the aqueous oxidation of the Si-Si bond of SiF3-Si(SiH3)(GeH3)2 (a cluster model of SiGe) by peracetic acid, 3 further explicit waters, etchant at 1 mol/L, multistep oxidation by r2SCAN-D4/SMD//B3LYP-D4 (remark: this method missed its lab check) => Gibbs energy change ΔG for forming the prereaction complex from the separated reactants at 25 °C 24.7 kJ mol⁻¹, Gibbs free energy of the first transition state (Si-O bond formation and H transfer) relative to the separated reactants at 25 °C 31.0 kJ mol⁻¹, ΔG of the adduct intermediate with respect to the separate reactants at 25 °C 16.5 kJ mol⁻¹, ΔG(TS2) vs. separated reactants (Si–O formation, Si–Si and O–O scission, H transfer, 25 °C) 2.8 kJ mol⁻¹, ΔG of the product complex vs. separated reactants (25 °C) -483.0 kJ mol⁻¹
hydroxylated (001) face of monoclinic-phase HfO2 with bridge-bonded OH at an areal density of 7.6 nm⁻², band of the bend of OH bonded to two Hf (the highest in wavenumber of 3 such; 4 modes per cell), 1.1 nm² cell by PBEsol (remark: not checked against measurements) => surface-normal component of the infrared intensity per cell 2.7 km/mol
bilayer of H-WSTe (S-W-Te from the bottom) in AbA CbC stacking, sites lettered from the bottom, anions in capitals by r2SCAN+rVV10 (remark: not checked against measurements; rough, as the gap is nearly or fully closed) => relative energy with respect to AbA BaB stacking 25.71 meV per unit cell, electrostatic potential offset between vacuum plateaus (top minus bottom) 2688.6 mV, bottom-to-top interlayer electron transfer Δn 6.90 ×10¹² cm⁻²
wurtzite aluminium nitride, Pt replacing Al, charge -2, spin 1/2, about C1 symmetry, nucleus: N with 3 Al at 1.80 to 1.84 Å and 1 Pt at 2.06 Å, 2.06 Å from the atom with the most spin by HSE06 => a_iso(¹⁴N) 0.09 MHz, ¹⁴N dipolar HFCC A_dip (A∥ = A_iso + 2A_dip) 4.41 MHz, quadrupolar coupling constant CQ for nitrogen-14 1.70 MHz, EFG asymmetry (Vxx − Vyy)/Vzz 0.68, N↑ − N↓ in the atom's Voronoi cell 0.067 electrons, s-orbital spin population in the atom's PAW sphere 0.001 electrons
amorphous ternary oxide containing indium and zinc in a mole ratio of 5 to 1, In atom (bonded to 6 O; to 5 O without the defect; 2.68 Å from the defect) at interstitial H (charge -1; as a hydroxyl; nearest metals In at 2.4 Å, Zn at 2.5 Å, In at 2.7 Å, In at 2.9 Å and In at 2.9 Å) by HSE06 on r2SCAN geometries (remark: such values missed their lab check, which had only other elements; a learned potential made the glass; it may ionize in a larger cell; metals trap two of the electrons, and in HSE06 such forms are almost never as stable as charge +1; the sign means little, as η is near 1) => ¹¹⁵In NMR quadrupolar coupling parameter C_Q 187 MHz
Si-O bond breaking by H2O in the water-solvated Si(OH)F2-OSiH3 cluster model of SiO2, 2 further explicit waters, in pure water, associative path by DLPNO-CCSD(T)/CBS//B3LYP-D4 plus ωB97M-V/SMD solvation (remark: this method missed its lab check) => Gibbs energy change ΔG for forming the prereaction complex from the separated reactants at 25 °C 17.4 kJ mol⁻¹, Gibbs free energy of the first transition state (Si-O bond formation and H transfer) relative to the separated reactants at 25 °C 61.4 kJ mol⁻¹, ΔG(INT1, adduct) at 25 °C relative to separated reactants 50.8 kJ mol⁻¹, TS2 free energy referenced to the free reactants (H-transfer step, T = 25 °C) 54.9 kJ mol⁻¹, ΔG(separated reactants → adduct Int2) at 25 °C 48.6 kJ mol⁻¹, Gibbs energy ΔG of the Si–O bond-breaking transition state TS3 at 25 °C referenced to infinitely separated reactants 49.7 kJ mol⁻¹
SiO2(101) (α-cristobalite, single SiOH: 4.9 nm⁻²), surface O atom (bonded to Si, and to Y of the adsorbate; accepting an H bond from O; 0.3 Å below the adsorbate-free surface's top heavy atom) beside the adsorbed product of the step O-H* + YCp3 → O-Y(C5H5)2* + CpH, coverage 0.61 per nm² by r2SCAN on r2SCAN+rVV10 geometries (remark: the product may have lower forms) => ground-state q_Bader(O) -1.55 e, net Bader charge of the core-ionized oxygen atom, core-hole charge included -0.87 e
c-indium sesquioxide, Ru replacing In, S6-symmetric In site, charge +2, 3 unpaired electrons, no free-carrier scattering by r2SCAN + T-matrix and Boltzmann transport (remark: this method missed its lab check on dopants that give free carriers; the defect's scattering is probably a little low; leaves out scattering by the defect's spin or reorientation; the change in the bonds probably reaches beyond the atoms calculated) => defect concentration for a 10% reduction in lattice thermal conductivity at 300 K 1.4e+20 cm^-3
Si(100)-(2×1) with every dimer capped by one NH2 and one H, the NH2 groups aligned on one side of the row, Al atom (bonded to 3 C, and to N of the surface) of intact adsorbed AlEt3, coverage 0.85 per nm² by PBEsol ΔSCF on r2SCAN+rVV10 geometries (remark: not checked against measurements) => Al 2p3/2 core-level shift relative to Al bonded to 3 C in gas-phase AlEt3 -2.92 eV
Si dangling bond (backed by two C and one N) with added SH near the interface of nitrided SiO2 on 4H-SiC(11-20), 0.7 Å into the 4H-SiC from interface 2 by HISS (remark: one site in one model; the site was built around H, so may be tight; a lower structure may be missing; not checked against measurements) => passivation reaction energy (negative if exothermic) exchanging atoms with orthorhombic S8 and H2 molecules (Fermi level at mid-gap of 4H-SiC) -1.51 eV, passivation reaction energy (negative if exothermic) from H2S, releasing 1/2 H2, Fermi level at mid-gap of 4H-SiC -1.01 eV
gaseous Ta(CH2SiMe3)Cl4, name: tetrachloro(trimethylsilylmethyl)tantalum by binary-encounter-Bethe (BEB) theory on G0W0 levels//ωB97X-D3(BJ) (remark: not checked against measurements) => electron-impact TICS at 100 eV 32.7 Å², electron-impact TICS at 200 eV 25.2 Å², electron-impact TICS at 500 eV 14.4 Å², electron-impact TICS at 1000 eV 8.66 Å²
HfZrO4 in Pc, vacancy of O next to a vacancy of O, on the O site with 2 Hf + 2 Zr neighbours at a mean 2.19 Å and the O site with 2 Hf + 2 Zr neighbours at a mean 2.19 Å, net spin 1 μB at charge -1 and 0 μB at charge -2, in a metastable form at charge -2 by DD-r2SCAN (remark: one charge is never the lowest (negative U); the host also self-traps holes; such values missed their lab check) => vertical emission energy for recombination of a valence band hole with the defect in charge state -2 4.91 eV, vertical absorption energy for exciting a valence band electron to the defect at charge -1 6.21 eV
a-Ga2O3, Ga atom (neighbours O at 1.82, 1.85, 1.96 and 1.97 Å; nearest metal Ga at 3.14 Å; 3.32 Å from the defect) at an O vacancy (charge +2; the missing O was bonded to 3 Ga; nearest metals Ga at 1.6 Å, Ga at 2.5 Å, Ga at 2.7 Å, Ga at 3.2 Å and Ga at 3.3 Å) by LAK on r2SCAN geometries (remark: such values missed their lab check; a learned potential made the glass) => C_Q (e²qQ/h) of ⁷¹Ga -22.1 MHz, electric-field-gradient (EFG) asymmetry η 0.82
a-In–Ga–Zn–O with cation ratio In:Ga:Zn = 1:1:4, O atom (bonded to 1 In, 1 Ga and 2 Zn; 3.50 Å from the defect) at an O vacancy with one H 3.6 Å away (charge -1; as H on metal; the missing O was bonded to 2 In and 2 Zn; the metals nearest to the vacant site are In at 1.8 Å, In at 2.1 Å, Zn at 2.3 Å, Zn at 2.4 Å and In at 3.5 Å) by r2SCAN (remark: not checked against measurements; a learned potential made the glass; it may ionize in a larger cell; metals trap two of the electrons, and in HSE06 such forms are almost never as stable as charge +1; without the cell's charged background, about 0.2 eV higher per unit of positive charge; with the core hole its sign may differ) => O 1s XPS binding energy shift (initial-state approximation) referenced to the mean of all O sites in the defect-free film 0.18 eV, defect-induced initial-state shift in the O 1s binding energy of the same atom 0.09 eV
monoclinic ordered In0.125Al0.875N in Cm, Pb replacing Al, an ordered alloy, on the 2a site with 4 N neighbours at a mean 1.91 Å by r2SCAN with HSE06 band edges (remark: this method missed its lab check) => highest thermodynamically stable charge state 1 e, lower limit of the stable charge states -1 e
gas-phase reaction of Zr(N(CH3)2)4 with OH to form Zr(CH3NCH2)(N(CH3)2)3 and H2O by r2SCAN-D4//ωB97X-D3(BJ) (remark: the same calculation in ωB97M-V missed its lab check on transition metals' reaction enthalpies) => ΔH of reaction at 298 K -126.8 kJ mol⁻¹
adsorbate-free Ir(111), reaction Et* → CH2=CH2* + H* (ligand's decomposition on a metal; following C2H6 → Et* + H), 1.02 nm² cell by r2SCAN+rVV10 => activation energy 0.45 eV, reverse barrier relative to an intermediate state 0.60 eV
a-In–Ga–Zn–O with cation ratio In:Ga:Zn = 1:3:6, H atom (neighbours Zn at 1.63 Å (which has 2 O), Zn at 1.69 Å (3 O); nearest O at 2.59 and 2.66 Å) at an O vacancy holding one H (charge 0; as H on metal; the missing O was bonded to 1 Ga and 3 Zn; nearest metals Zn at 1.6 Å, Ga at 1.8 Å, Zn at 2.2 Å, Zn at 2.7 Å and Zn at 3.5 Å) by HSE06 on r2SCAN geometries (remark: not checked against measurements; a learned potential made the glass; this form is never the stable one in HSE06) => isotropic hyperfine coupling a_iso(¹H) 148 MHz, ¹H HFCC (smallest-magnitude principal component) 145 MHz, ¹H A-tensor principal value (middle by absolute value) 146 MHz, ¹H A-tensor principal value (largest by absolute value) 153 MHz
zircon-type hafnium(IV) silicate, O monovacancy next to Ti replacing Hf, charge +1, spin 1/2, about Cs symmetry by r2SCAN on HSE06 geometries => sum of Hf atomic spin populations 0.02 electrons, sum of O atomic spin populations 0.07 electrons, sum of Si atomic spin populations 0.01 electrons, sum of Ti atomic spin populations 0.90 electrons
gas-phase oxidative addition of N2H4 to RhH(PF3)3 to form RhH(NH2)2(PF3)3 by ωB97X-D3(BJ) => first reactant's Hirshfeld charge on rhodium -0.06 e, bond length r(N–N) for the reacting bond of reactant 2 1.42 Å, Mayer bond index of the reacting N–N bond of the second reactant 1.08, Hirshfeld atomic charge of N at the reaction center in reactant 2 -0.23 e
the aqueous cleavage of the Ge-O bond of Ge(OGeH3)2(OH)-OGeH3 (a cluster model of GeO2) by HCl, 3 further explicit waters, etchant at 1 mol/L, its parts already together, associative path by r2SCAN-D4/SMD//B3LYP-D4 (remark: this method missed its lab check) => activation free energy at 25 °C (largest rise from the reactants or any earlier minimum) 31.7 kJ mol⁻¹, common logarithm of the transition-state theory (TST) rate per bond per second with 1 molar pre-associated etchant at 25 °C 7.2
a-In–Ga–Zn–O with cation ratio In:Ga:Zn = 1:3:2, In atom (with a share of the trapped electrons; neighbours O at 2.09, 2.10, 2.22 and 2.26 Å; nearest metal Ga at 2.68 Å; 2.65 Å from the defect) at interstitial H (charge -1; as a hydroxyl; nearest metals Ga at 2.4 Å, Zn at 2.4 Å, In at 2.7 Å, Ga at 3.0 Å and Ga at 3.0 Å) by HSE06 ΔSCF on r2SCAN geometries (remark: not checked against measurements; a learned potential made the glass; metals trap two of the electrons, and in HSE06 such forms are almost never as stable as charge +1; without the cell's charged background, about 0.2 eV higher per unit of positive charge) => In 3d core-level binding energy shift relative to the In average in the defect-free film -0.63 eV
zincite (zinc monoxide), S replacing O next to Li replacing Zn, charge 0, spin 1/2, about Cs symmetry, nucleus: O with 4 Zn at 1.95 to 1.99 Å, 3.34 Å from the atom with the most spin, mean of 2 alike by HSE06 (remark: this charge is never the stable one) => smallest-magnitude principal value of the ¹⁷O hyperfine tensor 0.40 MHz, ¹⁷O HFC principal value Aii (second largest in magnitude) 0.45 MHz, largest-magnitude principal value of the ¹⁷O hyperfine tensor -19.2 MHz, core spin-polarisation contribution to A_iso(¹⁷O) 5.63 MHz
Cl/W(110) at a coverage of 7.1 atoms/nm², recoil ejection of WCl from the surface, kick along the outward normal to the group WCl as a whole with ligands that it shared with its neighbours, which has 10 W-W, 1 W-Cl and 2 Cl-W bonds to the surface and whose W lies 1.93 Å below the highest atom, 0.85 nm² cell at 0 K, one trajectory after a recoil of 12.68 eV by r2SCAN molecular dynamics => maximum attractive force on the departing WCl 5.44 eV/Å, WCl displacement along the outward normal at peak force 0.960 Å, angle of departure from the surface normal as the recoiling WCl comes clear 40 deg, parallel kinetic energy E∥ of WCl on clearing the surface 0.17 eV, rotational and vibrational kinetic energy of WCl on leaving the surface 0.72 eV, kinetic energy in the slab upon escape of the WCl species 1.50 eV
1 ML H(fcc)/Ru(0001), N atom (in C12H31MoN4, which has no bond to the surface; bonded to H, 2 C and Mo) of reacted Mo(NtBu)2(NMe2)2 (turned into C12H31MoN4 (with H from the slab, with no bond to the surface)), coverage 0.63 per nm² by r2SCAN+rVV10 (remark: other products may be lower) => N–H bond length 1.04 Å, N–C bond length 1.48 Å, N–Mo bond length 2.18 Å, z coordinate relative to the highest non-hydrogen atom of the slab without adsorbate 3.4 Å
hexagonal niobium disilicide in P6_222, C40 structure, in shear on (11-20) along [0001], other stresses relaxed by r2SCAN (remark: past the first instability in r2SCAN) => change in volume when sheared to 21% strain 1.7 %, change in volume when sheared to 21.9% strain 1.8 %, change in volume when sheared to 22.8% strain 1.8 %, change in volume when sheared to 24.5% strain 2.2 %
orthorhombic titanium disilicide in Cmcm, Ru in solid solution, rich limits set by the pure elements or spontaneous vacancies, ignoring other compounds by PBEsol on r2SCAN geometries (remark: the same calculation in r2SCAN missed its lab check; this route is in doubt) => equilibrium Ea for Ti-vacancy-assisted diffusion from the ground-state site, Ti-rich 10.14 eV, activation energy for Ti-vacancy-mediated diffusion at equilibrium under Si-rich conditions, referenced to the most stable site 5.29 eV
the gas-phase protolysis HfH3(CH3O) + H2 → HfH4 + CH3OH by CCSD(T)//ωB97X-D3(BJ) (remark: the same calculation in ωB97M-V missed its lab check on transition metals' reaction enthalpies) => ΔH of reaction at 298 K 223.9 kJ mol⁻¹
adsorbate-free Mo(110), band of the symmetric stretch of H bonded to Mo and Si (mixed with the antisymmetric stretch of H bonded to Mo and Si; 2 modes per cell) at the reacting site before the step Cl* + SiH3* → SiH3Cl (earlier: SiH3Cl dissociates at its bond to Cl), 1.1 nm² cell by r2SCAN+rVV10 (remark: such values missed their lab check in r2SCAN+rVV10) => lower end of the band's harmonic frequency range 1526 cm^-1, highest harmonic normal-mode frequency within the band 1541 cm^-1
cubic scandium(III) oxide in Ia-3, Pt replacing Sc, on the 24d site with 6 O neighbours at a mean 2.12 Å by G0W0 from r2SCAN + r2SCAN relaxation energies (remark: spin-orbit coupling matters here, and is left out; less sure for a partly filled d or f shell; a charge may not be stable; the host's gap may be too narrow; not converged with the cell's size; not checked against measurements) => donor level (+1/0) above Ev 2.85 eV, acceptor ionization energy (0/-1) 3.09 eV
*Al(CH3)3Cl → *Al(CH3)3 + *Cl on NiAl(100) (Al-terminated) by harmonic transition-state theory on r2SCAN+rVV10//rev-vdW-DF2 (remark: the same calculation in rev-vdW-DF2 missed its lab check on barriers) => log10(k_rev/s⁻¹) at 300 °C, per site at unit coverages 9.7
fluorinated monoclinic ZrO2(-111) surface at a F coverage of 18.0 nm⁻², ligand transfer F* + SiCl(CH3)3 → Cl* + SiF(CH3)3, which hands Cl to a top Zr atom (originally bonded to 5 F and 3 O), 1.33 nm² cell by rev-vdW-DF2//r2SCAN+rVV10 (remark: r2SCAN+rVV10 missed its lab check on barriers; a lower path may exist; the starting site has a lower form; the surface is metastable, as it has a lower form) => activation barrier relative to the adsorbed state 1.05 eV, transition-state energy relative to the separated reactants 0.57 eV, activation energy of the reverse reaction, measured from the adsorbed products 0.94 eV